surface reaction SiI3_ads → SiI2_ads + I_ads on tetragonal MoSi2(110) terminated by both Mo and Si atoms by r²SCAN+rVV10//rev-vdW-DF2 (remark: not checked against measurements) => reaction energy E_rxn, non-interacting separate adsorbates -0.19 eV
O vacancy close to the interface of polar 4H-SiC surfaces with nitrided SiO2, 2.1 Å into the amorphous SiO2 from interface 1, the Si face, (0001), of 4H-SiC against nitrided SiO2, total charge 0, reaction: Si-Si + H2O → Si-OH + H-Si by r2SCAN meta-GGA (remark: one path at one site in one model; only H's modes are counted, with one too many at the saddle; not checked against measurements) => zero-point vibrational energy (ZPVE) correction to the forward barrier height, with H -0.081 eV, forward-barrier shift from zero-point motion with deuterium -0.057 eV, ZPE correction to the reverse activation energy (H) -0.020 eV, change in reverse barrier height due to zero-point energy, D case -0.014 eV, zero-point energy correction to the reaction energy, with hydrogen -0.061 eV, reaction-energy shift from zero-point motion for ²H -0.043 eV
amorphous mixed oxide of indium, gallium and zinc in the atomic proportions 1:2:1, Ga atom (bonded to 4 O; 3.33 Å from the defect) at an O vacancy holding one H (charge -1; as H on metal; the missing O was bonded to 1 In and 2 Zn; nearest metals Zn at 1.7 Å, Zn at 1.9 Å, In at 2.3 Å, Ga at 3.3 Å and Ga at 3.7 Å) by r2SCAN meta-GGA (remark: not checked against measurements; a learned potential made the glass; metals trap two of the electrons, and in HSE06 such forms are almost never as stable as charge +1; without the cell's charged background, about 0.2 eV higher per unit of positive charge; with the core hole its sign may differ) => initial-state ΔBE(Ga 1s) vs. the Ga mean in the defect-free film 0.53 eV, Ga 1s binding energy shift without final-state effects, relative to the same atom in the absence of the defect 0.05 eV
4H-SiC (space group P63mc), interstitial Mo, 4H polytype, charge +1, spin 1/2, about C3v symmetry, nucleus: C with 4 Si at 1.83 to 2.06 Å and 1 Mo at 2.19 Å, 2.19 Å from the atom with the most spin, mean of 3 alike by PBEsol on HSE06 geometries => isotropic ¹³C hyperfine coupling constant 0.32 MHz, ¹³C anisotropic hyperfine parameter b (A∥ = a + 2b) 5.60 MHz, spin-up minus spin-down electron count in the atom's Voronoi cell 0.067 electrons
platinum dialuminide (space group Fm-3m, #225), tantalum diffusion via vacancies, on Al's site, paired with a vacancy of Al, rich limits set by the pure elements or spontaneous vacancies, ignoring other compounds by RPBE on r²SCAN geometries (remark: the same calculation in r2SCAN missed its lab check; diffusion in real samples may be far faster) => diffusion activation energy at the equilibrium vacancy concentration under Pt-rich conditions 2.01 eV, diffusion activation energy at the equilibrium vacancy concentration under Al-rich conditions 3.33 eV
OH-covered monoclinic HfO2(-111) (2.3 terminal OH nm⁻², 2.3 bridging OH nm⁻²), band of the C-C stretch of CH3 bonded to C (2 modes per cell) at the reacting site after the step O-H* + AlEt3 → O-AlEt2* + C2H6, 1.3 nm² cell by rev-vdW-DF2 (remark: not checked against measurements; the product may have lower forms) => surface-normal component of the infrared intensity per cell 2.9 km/mol
hydroxylated (0001) surface of α-Al2O3 at a bridging OH coverage of 15.3 nm⁻², band of the O-H stretch of weakly hydrogen-bonded OH bonded to two Al (the higher in wavenumber of 2 such; one mode per cell) at the reacting site before the step O-SiMe3* + Al2Me6 → O-Al2Me5* + SiMe4 (earlier: SiMe3(NMe2) binds at O-H and loses NMe2 as HNMe2), 1.4 nm² cell by rev-vdW-DF2 (remark: such values missed their lab check in r2SCAN+rVV10) => harmonic normal-mode frequency 3753 cm^-1
a-InGaO (In:Ga = 1:5), O atom (bonded to 3 Ga at 1.82 to 1.99 Å), defect-free, quenched sample 8 by r2SCAN meta-GGA (remark: such values missed their lab check; a learned potential made the glass) => oxygen-17 quadrupolar coupling C_Q 4.98 MHz, quadrupolar asymmetry parameter η_Q 0.42
AlN(10-10) (clean surface), surface Al atom (bonded to 4 N, and to Zr of the adsorbate; 1.0 Å below the adsorbate-free surface's top heavy atom) beside reacted ZrCp(NMe2)3 (split into C9H17N2Zr (on Al and N) and C2H6N (on Al)), coverage 0.59 per nm² by r²SCAN ΔSCF on r²SCAN+rVV10 geometries (remark: its lab check passed, but had no case like this; its calibration, in a metal, may not carry over; other products may be lower) => E_B(Al 2p3/2) (adsorbate-free surface E_vac = 0, calibrated to one experimental line) 77.73 eV
amorphous mixed oxide of indium, gallium and zinc in the atomic proportions 3:1:2, O atom (bonded to 1 In, 1 Ga and 1 Zn; 2.73 Å from the defect) at an O vacancy with one H 2.1 Å away (charge -1; as H on metal; the missing O was bonded to 3 In; the metals nearest to the vacant site are In at 1.8 Å, In at 2.1 Å, In at 2.5 Å, In at 3.7 Å and In at 3.7 Å) by r2SCAN meta-GGA (remark: such values missed their lab check; a learned potential made the glass; the structure isn't a minimum in HSE06; it may ionize in a larger cell; metals trap two of the electrons, and in HSE06 such forms are almost never as stable as charge +1; the sign means little, as η is near 1) => oxygen-17 quadrupolar coupling C_Q 4.50 MHz, quadrupolar asymmetry parameter η_Q 0.93
volume diffusion of sulfur in molybdenum by DFT (PBEsol) (remark: the same calculation in r2SCAN missed its lab check) => relative energy of substitutional S, referenced to the most stable S state there 0.00 eV, ΔE_int for S (interstitial or interstitialcy, relative to the most stable S state there) 2.84 eV
low-cristobalite SiO2(101) with 4.9 single silanol groups per square nanometre, reaction O-Co(iPr-amd)* + NH3 → O-Co(NH2)* + HiPr-amd (co-reactant's ligand exchange; following O-H* + Co(iPr-amd)2 → O-Co(iPr-amd)* + HiPr-amd; the grafted Co is bonded to one O and one OH of the surface; iPr-amd = N,N'-diisopropylacetamidinato), 1.63 nm² cell by r²SCAN+rVV10 (remark: not checked against measurements; the reference surface isn't in its lowest form; the reference surface relaxed to a lower form) => E_ads of the unreacted molecule (negative = bound) -1.02 eV, E_rxn (separated products vs. separated reactants) 1.11 eV, energy of the separated products relative to the separated reactants, at the best site found 0.82 eV, energy change from separated reactants to products still adsorbed on the surface -0.56 eV, energy cost of desorbing the gaseous product from the surface 1.67 eV